r2SCAN ΔSCF on r2SCAN+rVV10 geometries gives a Zr atom (in C2H6NZr; bonded to N, and to 4 O of the surface) of the adsorbed product of the step O-H* + (O)2Zr(NMe2)2* → (O)3Zr(NMe2)* + HNMe2 (earlier: Zr(NMe2)4 binds at O-H and loses NMe2 as HNMe2, then the grafted group loses NMe2 as HNMe2 to another O-H) on OH-terminated m-ZrO₂(1̄11) (4.5 bridging OH nm⁻²) (coverage = 0.75/nm2) (remark: not checked against measurements; the product may have lower forms; less sure for a transition metal in a compound) a ΔEB(Zr 3d5/2) vs. Zr bonded to 4 N in the free Zr(NMe2)4 molecule of -0.23 eV, an initial-state part of the Zr 3d5/2 shift (relative to Zr bonded to 4 N in gaseous Zr(NMe2)4) of 0.42 eV and a final-state (screening) part of the Zr 3d5/2 shift (relative to Zr bonded to 4 N in gaseous Zr(NMe2)4) of -0.65 eV.